First-principles data

At the AM05 level, a substitutional Al impurity at the Hg site (AlHg) (site 3 of 3) in MgCd4Hg3S8 (space group P3m1, No. 156) (1 in 9) (remark: doubtful: it includes the strain energy of another functional's geometry) shows a substitution energy E_sub of -1.01 eV.
According to SOGGA, a substitutional S impurity at the O site (SO) (site 2 of 6) in LaTiNbO6 (space group C2, No. 5) (1 in 24) (remark: doubtful: it includes the strain energy of another functional's geometry) has a substitution energy E_sub of 3.32 eV.
According to DFT-r2SCAN, a substitutional Cd impurity at the Zn site (CdZn) (site 2 of 2) in BeHgZn2S4 (space group R3m, No. 160) (1 in 8) has a substitution energy E_sub of 0.58 eV.
According to DFT-PBEsol, Yb substituting for Si (site 2 of 2) in moganite (SiO2) (space group C2/c) (1 in 12) has a substitution energy E_sub of 3.57 eV.
According to SevenNet-0 (machine-learned potential), a substitutional P impurity at the Bi site (PBi) (3-fold site) in Bi2TeO5 (space group Aem2, No. 39) (1 in 8) (remark: doubtful: it includes the strain energy of another functional's geometry) has a substitution energy E_sub of -1.05 eV.
At the DFT-r2SCAN level, a substitutional La impurity at the Lu site (La(Lu)) in zircon-type lutetium vanadate (space group I41/amd, No. 141) (1 in 6) shows a substitution energy E_sub of 0.37 eV.
According to r2SCAN+rVV10, a substitutional Sc impurity at the Nb site (ScNb) in beta-W-type Nb3In (1 in 24) has a substitution energy E_sub of -0.34 eV.
According to DFT-r2SCAN, a substitutional Na impurity at the Sr site (NaSr) (20-fold site) in Sr3Pd7In2 (space group R-3m, No. 166) (1 in 12) has a substitution energy E_sub of 0.70 eV.
At the DFT (LDA) level, Pd substituting for Si (site 3 of 3) in BaSi2 (space group Pnma) (1 in 16) (remark: doubtful: it includes the strain energy of another functional's geometry) shows a substitution energy E_sub of 0.52 eV.
At the DFT-r2SCAN level, Rb incorporated on the K sublattice in KCdCO₃F (space group P-6c2) (site fraction 1/6) shows a substitution energy E_sub of 0.05 eV.
At the DFT-PBEsol level, Ge substituting for As (site 1 of 4) in CdIn4As4Se (space group R3m) (1 in 16) shows a substitution energy E_sub of 1.23 eV.
According to DFT-r2SCAN, Hg substituting for Al (site 6 of 6) in Al8As7Sb (space group Pmm2) (1 in 16) has a substitution energy E_sub of 1.84 eV.
According to DFT-PBEsol, a substitutional Si impurity at the Al site (SiAl) (site 2 of 3) in Ga5Al3Sb8 (space group Cm, No. 8) (1 in 6) (remark: doubtful) has a substitution energy E_sub of 1.13 eV.
At the DFT-r2SCAN level, a substitutional Ga impurity at the As site (GaAs) in Ba3Ca3As2P4 (space group P-62m, No. 189) (1 in 6) shows a substitution energy E_sub of 1.83 eV.
According to DFT-HSE06, Ni substituting for Pd in PdAl5 (space group I4/mcm) (1 in 8) has a substitution energy E_sub of 0.67 eV.
At the rVV10 level, a substitutional In impurity at the Hf site (InHf) in Hf2ZrTiSe8 (space group C2/m, No. 12) (1 in 8) shows a substitution energy E_sub of 3.23 eV.